Simulation summary

Task: estimate the r²SCAN+rVV10 result for the reaction SiH2Cl2(g) → SiH2Cl* + Cl* (dissociative adsorption; the two halves go to the two atoms of one dimer) at whichever two nearby dimer atoms give the lowest path (bare Si and bare Si) on clean Si(001)-(2×1) under −1.5% biaxial strain (2.29 nm² cell).
Answer: length of the new Si-Si bond in the product 2.34 Å and length of the new Cl-Si bond in the product 2.08 Å